formula & symmetry & theory & result \\
\hline
rhombohedral Ni$_3$Sn$_4$ & R-3m & r2SCAN meta-GGA & resistivity–mean free path product along the worst axis 20.8 ×10⁻¹⁶ Ω m² \\
Rh2PtIn3 & P-3m1 & r2SCAN meta-GGA & resistivity–mean free path product along the worst axis 15.4 ×10⁻¹⁶ Ω m² \\
Y2PtGe & P21/m & r2SCAN meta-GGA & resistivity–mean free path product along the worst axis 199 ×10⁻¹⁶ Ω m² \\
Ba3SiF & C2/m & r2SCAN+rVV10 & resistivity–mean free path product along the worst axis 149 ×10⁻¹⁶ Ω m²; spin polarization P of the electric current 33 % \\
orthorhombic Hf$_2$Zn$_3$Ga$_3$ & Pmmm & r2SCAN meta-GGA & resistivity–mean free path product along the worst axis 17.7 ×10⁻¹⁶ Ω m² \\
orthorhombic MoRhSi & Pnma & r2SCAN meta-GGA & resistivity–mean free path product along the worst axis 62.8 ×10⁻¹⁶ Ω m² \\
orthorhombic LaMgGa$_6$ & Pmm2 & r2SCAN meta-GGA & resistivity–mean free path product along the worst axis 16.9 ×10⁻¹⁶ Ω m² \\
monoclinic Ti$_5$Pd$_5$Pt$_2$ & C2/m & r2SCAN meta-GGA & resistivity–mean free path product along the worst axis 27.7 ×10⁻¹⁶ Ω m² \\
orthorhombic Ca$_3$Au$_2$Al$_3$ & Pnma & r2SCAN meta-GGA & resistivity–mean free path product along the worst axis 27.4 ×10⁻¹⁶ Ω m² \\
orthorhombic Sr$_4$Ca$_2$Bi$_5$ & Ibam & r2SCAN+rVV10 & resistivity–mean free path product along the worst axis 134 ×10⁻¹⁶ Ω m² \\
orthorhombic La$_3$Ga$_2$Al$_9$ & Immm & r2SCAN meta-GGA & resistivity–mean free path product along the worst axis 24.6 ×10⁻¹⁶ Ω m² \\
MgMnAsO6 & P-31c & r2SCAN+U & resistivity–mean free path product along the worst axis 87.9 ×10⁻¹⁶ Ω m²; spin polarization P of the electric current 100 % \\
Tl2AgMnCl6 & I4/m & r2SCAN+U+rVV10 & resistivity–mean free path product along the worst axis 86.5 ×10⁻¹⁶ Ω m²; spin polarization P of the electric current 100 % \\
tetragonal HfPt$_6$Al & P4/mmm & r2SCAN meta-GGA & resistivity–mean free path product along the worst axis 18.3 ×10⁻¹⁶ Ω m² \\
orthorhombic Ba$_3$Pd$_2$Bi$_7$ & Cmmm & r2SCAN+rVV10 & resistivity–mean free path product along the worst axis 75.8 ×10⁻¹⁶ Ω m² \\
tetragonal TaNb$_2$Au & P4mm & r2SCAN meta-GGA & resistivity–mean free path product along the worst axis 9.84 ×10⁻¹⁶ Ω m² \\